Within rVV10, GeBiSbTe₄ (R3m) (under biaxial strain of -1.6% in the (0001) plane) is found to have a lattice constant a of 4.331 Å, a lattice constant c of 41.56 Å, a density of 6.743 g/cm³, a mean distance to the nearest neighbour of 3.049 Å, a shortest distance from Bi to its first shell of neighbours of 3.096 Å and a longest distance from Bi to its first shell of neighbours of 3.375 Å.
Mn₃MgCa₂ (Ama2) was studied in GGA-PBE, where its lattice constant a equals 9.761 Å, its lattice constant b equals 9.651 Å and its lattice constant c equals 5.513 Å.